First-principles data

Within BEEF-vdW, Nb5Al in Cmmm is found to have a density of states within about 0.2 eV of the Fermi level of 0.918 states/eV per atom.

The (100) surface of Ag7Au3 in C2/m (14.4 Å thick film) was studied in GGA-PBEsol, where its density of states within about 0.2 eV of the Fermi level equals 0.317 states/eV per atom.